Calculated properties

At the DFT-r2SCAN level, SrNiIrGe2 (I-4m2) shows a magnitude of C_Q(Ni) of 11.4 MHz, a highest pure quadrupole resonance frequency of nickel of 5.70 MHz, a V_zz at the Ge nucleus of -6.64 ×10²¹ V/m², a Ge-site field-gradient asymmetry parameter of 0.96, a magnitude of C_Q(Ge) of 31.5 MHz and a highest pure quadrupole resonance frequency of germanium of 4.82 MHz. At the DFT-r2SCAN level, intermetallic Sc2PdIn (P4/mmm) shows a magnitude of C_Q(Pd) of 27.5 MHz, a highest pure quadrupole resonance frequency of palladium of 8.26 MHz, a V_zz at the In nucleus of -7.77 ×10²¹ V/m², an In-site field-gradient asymmetry parameter of 0.00, a magnitude of C_Q(In) of 145 MHz and a highest pure quadrupole resonance frequency of indium of 24.2 MHz. At the r2SCAN+U level, Li4CrGeO6 (C2) shows a magnitude of C_Q(Ge) of 20.6 MHz and a highest pure quadrupole resonance frequency of germanium of 3.43 MHz. At the DFT-r2SCAN level, Cu2MnGeTe2S2 (C2) shows a magnitude of C_Q(Mn) of 26.5 MHz, a highest pure quadrupole resonance frequency of manganese of 7.42 MHz, a V_zz at the Ge nucleus of -2.44 ×10²¹ V/m², a Ge-site field-gradient asymmetry parameter of 0.65, a magnitude of C_Q(Ge) of 11.6 MHz and a highest pure quadrupole resonance frequency of germanium of 1.86 MHz. According to r2SCAN+rVV10, Cs2CdTiS4 (Fddd) has a magnitude of C_Q(S) of 9.86 MHz and a highest pure quadrupole resonance frequency of sulfur of 4.98 MHz. At the DFT-r2SCAN level, Sr2Ag2TeSF2 (P4mm) shows a magnitude of C_Q(S) of 2.32 MHz, a highest pure quadrupole resonance frequency of sulfur of 1.16 MHz, a V_zz at the F nucleus of 0.34 ×10²¹ V/m² and a F-site field-gradient asymmetry parameter of 0.79. At the DFT-r2SCAN level, rubidium lithium neptunium oxide (Rb2LiNp3O12) (R-3m) shows a magnitude of C_Q(Li) of 0.033 MHz, a highest pure quadrupole resonance frequency of lithium of 0.016 MHz, a V_zz at the Np nucleus of 118 ×10²¹ V/m² and a Np-site field-gradient asymmetry parameter of 0.19. At the DFT-r2SCAN level, tetragonal HfO2 shows a magnitude of C_Q(O) of 0.532 MHz and a highest pure quadrupole resonance frequency of oxygen of 0.158 MHz. According to r2SCAN+U, Mg14TiVO16 (Pmmm) has a magnitude of C_Q(V) of 1.35 MHz and a highest pure quadrupole resonance frequency of vanadium of 0.278 MHz. According to r2SCAN+rVV10, C10H10Br2CdN2S2 (Fdd2) has a magnitude of C_Q(Br) of 152 MHz and a highest pure quadrupole resonance frequency of bromine of 77.5 MHz. At the DFT-r2SCAN level, intermetallic La3Ru2 (R-3c) shows a magnitude of C_Q(Ru) of 66.4 MHz and a highest pure quadrupole resonance frequency of ruthenium of 19.9 MHz. According to DFT-r2SCAN, CsV2SbO8 (P-3) has a magnitude of C_Q(V) of 2.55 MHz, a highest pure quadrupole resonance frequency of vanadium of 0.546 MHz, a V_zz at the Sb nucleus of -0.44 ×10²¹ V/m², a Sb-site field-gradient asymmetry parameter of 0.00, a magnitude of C_Q(Sb) of 5.78 MHz and a highest pure quadrupole resonance frequency of antimony of 1.74 MHz.